Calculations on IrSbP (P21/c) with WC (remark: doubtful: it includes the strain energy of another functional's geometry) yield an enthalpy of formation of -0.60 eV per atom. Calculations on TaNbCSe2 (C2/m) with DFT (LDA) (remark: doubtful: it includes the strain energy of another functional's geometry) yield an enthalpy of formation of -0.83 eV per atom. Calculations on PdNiF6 (R-3) (shear strain of +2.25% between the [0001] and [11-20] directions) with MACE-MPA-0 (machine-learned potential) yield a minimum optical phonon frequency ω_min at the Γ point (imaginary modes negative) of 119.7 cm⁻¹. Calculations on CaSnN2 (I-42d) with DFT-PBEsol (remark: doubtful) yield a ⟨ε∞⟩ of 6.424 and a n_avg (long-wavelength limit, mean over directions) of 2.535. Calculations on Ta3NbMo2C6 (P3m1) with DFT-PBEsol yield a C33 of 563.2 GPa, a C44 of 262.8 GPa, a Voigt-Reuss-Hill Poisson ratio ν_VRH of 0.244, a longitudinal wave speed cL in a polycrystal of 7.333 km/s, an isotropic aggregate VS of 4.265 km/s and a θD from the mean sound velocity of 639.5 K. Calculations on RuPt (Pm-3m) with AM05 yield an electronic density of states near the Fermi level (within about 0.2 eV) of 1.404 states/eV per atom and a mean Fermi speed of 4.025 10⁵ m/s. Calculations on SrMgCu2Ge2 (P-3m1) with PET-OMAD-S (machine-learned potential) yield a C44 of 36.48 GPa, a Voigt-Reuss-Hill Poisson ratio ν_VRH of 0.234, a longitudinal wave speed cL in a polycrystal of 4.634 km/s, an isotropic aggregate VS of 2.732 km/s and a θD from the mean sound velocity of 340.9 K. With HISS, we obtain for YVOSe2 (C2/m) a largest on-site spin moment of 1.946 Bohr magnetons.